According to HSE06, the point defect Ti_C in C (#227) (charge +1, spin 1/2, about C1 symmetry, nucleus: Ti with 12 C at 1.81 to 2.61 Å, part of the defect and with the most spin) (remark: not checked against measurements) has a CQ(⁴⁷Ti) of 18.2 MHz and a η of 0.67.
According to PBEsol on HSE06 geometries, Y_Al-N_i in AlN (charge +1, spin 1, about C1 symmetry, nucleus: Al with 5 N at 1.85 to 2.30 Å, 2.3 Å from the atom with the most spin) (remark: the isotropic part lacks core polarization) has an a_iso(²⁷Al) of 8.29 MHz and a ²⁷Al anisotropic hyperfine constant b (A∥ = a + 2b) of 2.27 MHz.
According to r²SCAN, the point defect Pd_i in cubic La2O3 (remark: the guest may have taken a host atom's site) has a minimum Pd–La interatomic distance in charge state -2 of 2.68 angstrom.
According to HSE06 ΔSCF on r2SCAN geometries, C on As's site next to S on As's site in zinc-blende GaAs (F-43m) (charge 0, atom: C with 4 Ga at 2.02 to 2.06 Å, part of the defect) (remark: such values missed their lab check; one k-point can split like atoms by about 0.3 eV) has a C 1s binding energy minus that of carbon substituting for arsenic in charge state -1 of 0.31 eV.
According to rev-vdW-DF2, the band of the bend of SiH bonded to three Si (2 modes per cell) at the reacting site after the step O-H* + O-HfCl3* → (O)2HfCl2* + HCl (earlier: HfCl4 binds at O-H and loses Cl as HCl) on Si(100)-(2×1), with one OH and one H on each dimer, and every OH on the same side of the row (1.2 nm² cell) (remark: not checked against measurements; the product may have lower forms) has an infrared intensity I⊥ (per cell, field perpendicular to the surface plane) of 0.7 km/mol.
According to transition-state theory on rev-vdW-DF2//r2SCAN+rVV10, the reaction O-Ni(iPr-amd)* + H2O + H2O → O-Ni(OH)* + HiPr-amd + H2O (co-reactant's ligand exchange; following O-H* + Ni(iPr-amd)2 → O-Ni(iPr-amd)* + HiPr-amd; the grafted Ni is bonded to one O and one OH of the surface; iPr-amd = N,N'-diisopropylacetamidinato) on α-cristobalite SiO2(101) with 4.9 single silanols per nm² (1.63 nm² cell) (remark: r2SCAN+rVV10 missed its lab check on barriers; a higher saddle may lie on the way; a spin crossing wasn't calculated; the products lie above the transition state; the reference surface isn't in its lowest form; the reference surface relaxed to a lower form) has a log10 of the surface reaction rate constant in s⁻¹, starting from the adsorbed state, at 100 °C of -1.3, a log10 of the surface reaction rate constant in s⁻¹, starting from the adsorbed state, at 200 °C of 1.8, a log10 of the surface reaction rate constant in s⁻¹, starting from the adsorbed state, at 300 °C of 3.8 and a log10 of the surface reaction rate constant in s⁻¹, starting from the adsorbed state, at 400 °C of 5.2.
At the LDA on PBEsol geometries level, randomly distributed substitutional In on Mo sites in Mo (#229) (3.0 per 100 lattice sites) shows a Fermi-level DOS per atom of 0.57 states/(eV atom).
At the r2SCAN+rVV10 level, CHF3 on GaN(0001) with 75% of top Ga sites capped by OH and 25% by H2O (coverage 0.95 per nm², intact) (remark: the slab has an unscreened polarization field; the surface is metastable, as it has a lower form) shows a net charge of the adsorbed species by Bader partitioning of -0.03 e and an adsorption-induced vacuum level shift of 0.49 eV.